DFT results

r²SCAN predicts that a (100)-oriented cubic HfW₂O₈ surface [#198] (terminated by 2 O over O and W, from the bulk band edges) has an electron affinity (EA) of 4.97 eV.
r²SCAN gives the (100) surface of Rb2CrO4 [Pnma] (ending in Rb over 2 O, O, Cr and O) an occupied surface-state energy referenced to the valence band top of 0.69 eV and a direction-averaged surface stress (tensile positive) of 0.2 N/m.